DFT results

1. a-SiO$_{2}$ surface, OH coverage 4.1 nm⁻², etch step (*O)2SiF(OH) + HF(g) + NH3(g) → (*O)2SiF2 + H2O(g) + NH3(g) (HF replacing OH, with NH3 as the proton's relay), one Si at the site coordinated before the step to F at 1.59 Å and O at 1.59, 1.61 and 1.63 Å, 1.45 nm² simulation cell: r2SCAN+rVV10 (remark: this method missed its lab check on barriers; a higher saddle may lie on the way; a lower path may exist; one patch of a glass that a learned potential made; one site of one small amorphous model; the products lie above the transition state; the reference surface relaxed to a lower form; the saddle covers only a later part of the step; the surface is metastable, as it has a lower form) forward activation barrier starting from the adsorbed reactant 0.62 eV, transition-state energy vs. reactants at infinite separation -1.12 eV, highest overall barrier between any state and a later state, with the desorption step counted 1.45 eV
2. (110)-oriented germanium in which every top surface atom carries one H atom, etch step (*Ge)(*GeH)2GeH + NF2(g) → (*Ge)(*GeH)2Ge• + NHF2(g) (NF2• taking H), 1.36 nm² supercell: r2SCAN+rVV10 (remark: this method missed its lab check on barriers; semilocal DFT tends to lower or remove radicals' barriers) E(TS) − E(adsorbed reactants) 0.23 eV, relative TS energy (separated reactants = 0) 0.09 eV, reverse barrier from the adsorbed products 0.42 eV, maximum energy increase from any state to any later state along the reaction path, counting desorption 0.25 eV